the CsCu2Si (0001) surface [P63/mmc] (another cut) was studied in r2SCAN+rVV10, where its surface energy σ equals 0.73 J/m2.
Within optB86b-vdW, the BiSbBr6 (0001) surface [P312] is found to have a surface energy σ of 0.12 J/m2.